Calculated properties

According to HSE12s, tetragonal Ag₂Zn (space group I4/mmm, No. 139) (+1.2% isotropic strain within the (100) plane) (remark: without LO-TO splitting) has a top zone-centre optical mode of 152 cm⁻¹.